Computed values

r2SCAN+rVV10 gives ordered Na0.5Li0.5AgCl2 (space group Pmn21) a first-neighbor distance r(Li–Cl) of 2.54 Å, a first-neighbor distance r(Ag–Cl) of 2.70 Å and a first-neighbor distance r(Na–Cl) of 2.73 Å.
r²SCAN gives SnSc4C2As (space group P-6m2) a first-neighbor distance r(Sc–C) of 2.29 Å, a first-neighbor distance r(Sc–As) of 2.81 Å and a first-neighbor distance r(Sc–Sn) of 3.17 Å.
r2SCAN+rVV10 gives La6Si2AsTe3 (space group C2/m) a first-neighbor distance r(La–Si) of 3.02 Å, a first-neighbor distance r(La–As) of 3.08 Å and a first-neighbor distance r(La–Te) of 3.29 Å.
r2SCAN+rVV10 gives AcSbOSe2 (space group P4/nmm) a first-neighbor distance r(Ac–O) of 2.46 Å and a first-neighbor distance r(Sb–Se) of 2.53 Å.